Simulation summary

At the r2SCAN level, Ni on Ga's site in wurtzite GaN [P63mc] (net spin 3 μB at charge 0 and 2 μB at charge -1) (remark: such barriers missed their lab check, and real ones can be far lower) shows an electron capture barrier from Marcus theory (initial charge state 0) of 0.09 eV, a classical activation energy for hole capture at charge -1, from the CC diagram of 0.71 eV and an activation barrier for capture of a hole at charge -1, Marcus model of 0.61 eV.

According to HSE06, a pair made of a single vacancy and Sb at a substitutional site in diamond-cubic Ge (M_tot = 2 μ_B at q = -1, M_tot = 1 μ_B at q = -2) (remark: the spin is unsure; the carrier moves to other atoms on the way, and a lower barrier may exist; depends on the cell's size; such barriers missed their lab check, and real ones can be far lower) has an electron capture barrier from Marcus theory (initial charge state -1) of 0.55 eV.

According to HISS, As at the O position in monoclinic Ga2O3 (O site surrounded by 4 Ga atoms averaging 2.01 Å away, m_tot(q = +5) = 0 μB, m_tot(q = +4) = 1 μB) (remark: it has rearranged away from the named sites; the same atoms are lower as another defect; one charge is never the lowest (negative U); an unsure charge correction; the host also self-traps holes; from an extrapolated curve; such barriers missed their lab check, and real ones can be far lower) has an activation barrier for capture of a hole at charge +4, Marcus model of 0.12 eV.

At the DD-r2SCAN level, Os on Si's site in alpha-quartz SiO2 [P3221] (net spin 1 μB at charge +1 and 0 μB at charge 0) (remark: the spin is unsure; such barriers missed their lab check, and real ones can be far lower) shows an activation barrier for capture of a hole at charge 0, Marcus model of 2.37 eV.

According to HISS, a pair made of a single vacancy and Zn at a substitutional site in c-Si (overall spin moment 1 μB when the defect charge is -1, 2 μB when it is -2, metastable arrangement when it is -2) (remark: it has rearranged away from the named sites; the spin is unsure; other motions may carry the capture; the carrier changes its orbital on the way; one vibration describes it poorly; such barriers missed their lab check, and real ones can be far lower) has an activation barrier for capture of a hole at charge -2, Marcus model of 1.36 eV.

According to HISS, a vacant Zn site in B4 ZnO (M_tot = 3 μ_B at q = +1, M_tot = 2 μ_B at q = 0) (remark: such barriers missed their lab check, and real ones can be far lower) has an electron capture barrier from Marcus theory (initial charge state +1) of 0.62 eV, a classical activation energy for hole capture at charge 0, from the CC diagram of 0.00 eV and an activation barrier for capture of a hole at charge 0, Marcus model of 0.00 eV.

At the HISS level, a vacant Zr site in ordered Hf0.5Zr0.5O2 [#7] (overall spin moment 0 μB when the defect charge is -2, 1 μB when it is -3, metastable arrangement when it is -2) (remark: a lower electronic state was found; one charge is never the lowest (negative U); one vibration describes it poorly; the host also self-traps holes; from an extrapolated curve; such barriers missed their lab check, and real ones can be far lower) shows an activation barrier for capture of a hole at charge -3, Marcus model of 0.22 eV.

According to DD-r2SCAN, interstitial Ru in monoclinic HfO2 [P21/c] (net spin 0 μB at charge 0 and 1 μB at charge -1, in a metastable form at charge 0) (remark: a lower electronic state was found; one charge is never the lowest (negative U); the host also self-traps holes; such barriers missed their lab check, and real ones can be far lower) has an activation barrier for capture of a hole at charge -1, Marcus model of 1.68 eV.

According to DD-r2SCAN, the Si self-interstitial in beta-Si3N4 (M_tot = 0 μ_B at q = 0, M_tot = 1 μ_B at q = -1) (remark: the spin is unsure; a lower electronic state was found; one vibration describes it poorly; such barriers missed their lab check, and real ones can be far lower) has an electron capture barrier from Marcus theory (initial charge state 0) of 0.14 eV and an activation barrier for capture of a hole at charge -1, Marcus model of 1.67 eV.

At the HISS level, an interstitial F atom in monoclinic ZrO2 [#14] (overall spin moment 1 μB when the defect charge is 0, 0 μB when it is -1, metastable arrangement when it is 0) (remark: the host also self-traps holes; such barriers missed their lab check, and real ones can be far lower) shows an activation barrier for capture of a hole at charge -1, Marcus model of 0.00 eV.

At the HISS level, Ni at the Si position in 3C-SiC (M_tot = 1 μ_B at q = +1, M_tot = 2 μ_B at q = 0) (remark: such barriers missed their lab check, and real ones can be far lower) shows an activation barrier for capture of a hole at charge 0, Marcus model of 0.05 eV.

At the HISS level, Pd on Si's site in zinc-blende SiGe [F-43m] (an ordered alloy, net spin 1 μB at charge +1 and 0 μB at charge 0) (remark: the same atoms are lower as another defect; the spin is unsure; a lower electronic state was found; other motions may carry the capture; the carrier changes its orbital on the way; such barriers missed their lab check, and real ones can be far lower) shows an electron capture barrier from Marcus theory (initial charge state +1) of 0.81 eV.

At the HSE06 level, Sn on Ga's site next to interstitial H in InGaZnO4 [P2/m] (with its cations ordered, net spin 1 μB at charge +1 and 0 μB at charge 0, in a metastable form at charge 0) (remark: one charge is never the lowest (negative U); the pair isn't bound at some charges; one vibration describes it poorly; from an extrapolated curve; such barriers missed their lab check, and real ones can be far lower) shows an electron capture barrier from Marcus theory (initial charge state +1) of 0.24 eV and an activation barrier for capture of a hole at charge 0, Marcus model of 0.13 eV.

According to HISS, an interstitial Ir atom in zinc-blende GaAs (M_tot = 1 μ_B at q = +2, M_tot = 2 μ_B at q = +1) (remark: the spin is unsure; such barriers missed their lab check, and real ones can be far lower) has an activation barrier for capture of a hole at charge +1, Marcus model of 0.00 eV.